When AlTl₃ in P-6m2 is calculated with PBE, the mean atomic volume is 28.0 Å³ per atom.

When VTiN₂ in Pmm2 (under biaxial strain of -1% in the (010) plane) is calculated with r2SCAN, the longest V bond length in the first coordination shell is 2.090 angstrom and the lattice strain perpendicular to the (010) planes is 0.564 %.

We ran PBE on ZrSiC₂ in Cm (uniaxially strained by -2% along [001]) and found that its longest Si bond length in the first coordination shell is 2.023 angstrom and its mean ε_trans is 0.375 %.

We ran PBEsol on HfGeO4 in I41/a (+3% biaxial strain in the (001) plane, other dimensions held) and found that its avg. NN distance r_NN is 1.871 angstrom, its min. Ge–1NN distance is 1.811 angstrom and its longest Ge bond length in the first coordination shell is 1.811 angstrom.

When SnInZnNi in P3m1 is calculated with SevenNet-0 (machine-learned potential) (remark: without LO-TO splitting), the highest phonon wavenumber at q = 0 (without LO–TO splitting) is 236 cm^-1.

When a 2D sheet of VHfS₄ (uniaxial strain of -1.6% in the sheet plane, transverse to the shortest primitive vector) is calculated with LDA, the density of states N(E) averaged over approximately E_F ± 0.2 eV is 0.573 states/eV per atom, the spin polarization near E_F is 42.53 % and the largest on-site spin moment is 0.689 μB.

When GaPtMg₂ in F-43m is calculated with SevenNet-0 (machine-learned potential), the E_form is -0.54 eV/atom.

We ran PBE+D3(BJ) on Si2GeO6 in C222 (+1% biaxial strain in the (010) plane) and found that its theoretical E_g is 4.41 eV.

We ran RPBE+D3 on PbCa₃Se in Pm-3m (1 GPa) (remark: doubtful: differences from other cells or methods may come from unequal k-meshes, smearings or other settings) and found that its VRH shear modulus G is 23.65 GPa, its polycrystalline Young's modulus (Hill) is 58.12 GPa, its single-crystal elastic constant C11 is 91.29 GPa, its single-crystal elastic constant C12 is 7.93 GPa, its single-crystal elastic constant C44 is 15.88 GPa and its isotropic Poisson ratio (VRH) is 0.229.

When Ga₂SeS in R3m is calculated with PET-MAD-S 1.6+D3(BJ) (machine-learned potential), the mean atomic volume is 22.8 Å³ per atom.

We ran HSE06@PBE on Sn₃ZnO₄ in P4mm (0.5 GPa) and found that its theoretical E_g is 1.57 eV.

We ran PET-MAD-S 1.6 (machine-learned potential) on Sb₅As₃ in Cm (remark: doubtful: it relaxed to a cell whose proportions differ from the given one's by over 8%) and found that its E_form is 0.04 eV/atom.

When Mg₈S₄Se₃Te in P3m1 ((0001) plane strained biaxially by +2.25%, remaining dimensions unchanged) is calculated with LDA, the harmonic average of the effective mass of holes over crystal directions is 0.456 mₑ.

We ran PBE on a sheet of Sn3PbS2Se2 (remark: doubtful) and found that its conduction band minimum below the vacuum level is 3.06 eV.

When HgSiN₂ in P3m1 (5 GPa) is calculated with PBE, the mean atomic volume is 12.2 Å³ per atom.

We ran r2SCAN on Sn2Si7C in P1 (+2.4% biaxial strain in the (001) plane, other dimensions held) and found that its avg. NN distance r_NN is 2.266 angstrom, its min. Si–1NN distance is 1.930 angstrom and its longest Si bond length in the first coordination shell is 2.620 angstrom.

We ran PBEsol on AlGa₂ScO₆ in R3 (uniaxially strained by -2.4% along [0001]) and found that its mean atomic volume is 9.7 Å³ per atom.

We ran SCAN on Pb2AsVO6 in Amm2 and found that its harmonic average of the effective mass of holes over crystal directions is 0.557 mₑ.

We ran r2SCAN on Na2Te in Fm-3m and found that its average electron effective mass is 0.24 mₑ.

When AlGaMg₃O₆ in R3m (uniaxially strained by +1.5% along [0001]) is calculated with LDA, the harmonic average of the effective mass of holes over crystal directions is 2.563 mₑ.

We ran PBE+D3(BJ) on Ga₃InSe₄ in P3m1 ((0001) plane strained biaxially by +2%, remaining dimensions unchanged) (remark: doubtful: the gap is so narrow that the bands may be inverted) and found that its harmonic average of the effective mass of holes over crystal directions is 0.097 mₑ.

When PbGeBi₂ in R3m is calculated with PET-MAD-S 1.6 (machine-learned potential) (remark: doubtful: it relaxed to a cell whose proportions differ from the given one's by over 8%), the single-crystal elastic constant C44 is 4.05 GPa.

When NiAs-type PdTe is calculated with PBE (remark: without LO-TO splitting), the highest phonon wavenumber at q = 0 (without LO–TO splitting) is 167 cm^-1.

We ran PBEsol+D3(BJ) on AlGaN₂ in P3m1 (under biaxial strain of +2% in the (0001) plane) (remark: doubtful: it includes the strain energy of another functional's geometry) and found that its E_strain is -3.379 meV/atom.

We ran PET-OMat-S+D3(BJ) (machine-learned potential) on Zn2Sc2S5 in P-3m1 and found that its K_0 is 55 GPa.

When ZrHf₃CP₃ in Amm2 is calculated with PBEsol (remark: doubtful: it includes the strain energy of another functional's geometry), the E_form is -1.20 eV/atom.

We ran PBE on SnGeSi₄N₈ in Pm (under biaxial strain of +0.8% in the (001) plane) and found that its theoretical smallest direct gap is 2.686 eV.

We ran GFN1-xTB (tight binding) on WNbS₄ in P-6m2 (under biaxial strain of -0.5% in the (0001) plane) and found that its theoretical E_g is 0.00 eV.

We ran SCAN on InCa₃ in Fm-3m ((001) plane strained biaxially by +2%, remaining dimensions unchanged) and found that its density of states N(E) averaged over approximately E_F ± 0.2 eV is 0.688 states/eV per atom and its mean carrier speed at the Fermi energy is 4.439 10⁵ m/s.

We ran LDA on ReZnN₂ in P6₃/mmc and found that its density of states N(E) averaged over approximately E_F ± 0.2 eV is 0.260 states/eV per atom.

We ran LDA on Cd₂PbSeTe₂ in Imm2 (4 GPa) and found that its mean atomic volume is 32.2 Å³ per atom.

We ran PBE on KLaTi2O6 in Amm2 (+1% uniaxial strain along [001]) and found that its length of lattice vector a is 7.834 angstrom, its cell parameter along the b axis is 5.590 angstrom, its unit-cell edge length c is 5.661 angstrom, its mass density is 4.953 g cm⁻³, its avg. NN distance r_NN is 2.060 angstrom and its min. Ti–1NN distance is 1.886 angstrom.